First-principles data

When Li<sub>3</sub>MnPt<sub>4</sub>Sn<sub>4</sub> (space group P-43m) is calculated with LDA (remark: not the ground state; doubtful: it includes the strain energy of another functional's geometry), the energy relative to the composition-weighted average of LiPtSn and MnPtSn in their F-43m forms is 0.212 meV atom⁻¹.